First-principles data

a-InGaZnO4 at a low density of 4.75 g/cm³, O atom (bonded to 1 In and 2 Zn; 2.84 Å from the defect) at an O vacancy holding one H (charge +1; as H on metal; the missing O was bonded to 1 Ga and 2 Zn; nearest metals Ga at 1.8 Å, Zn at 2.1 Å, Zn at 2.8 Å, In at 3.1 Å and Ga at 3.7 Å) by r²SCAN (remark: such values missed their lab check; a learned potential made the glass) -> C_Q(¹⁷O) 5.24 MHz, η (EFG) 0.44